Formula, Space group, Method, Specific surface energy [J m-2]
(11-21)-oriented CeMgGa surface, P-62m, r²SCAN, 1.01